Simulation summary

At the r2SCAN level, the (113) surface of Pd8In2As (P4/mmm) shows a surface energy per unit area of 1.25 J m-2.
At the r²SCAN+rVV10 level, a (101)-oriented surface of Ag2HgSnTe4 (No. 121) (remark: perhaps lowered by a distortion) shows a surface energy per unit area of 0.36 J m-2.
At the r²SCAN+D4 level, the (041) surface of HfTe5 (Cmcm) shows a surface energy per unit area of 0.19 J m-2.
According to r2SCAN, the (061) surface of Sc3Al2B2 (Cmmm) has a surface energy per unit area of 1.69 J m-2.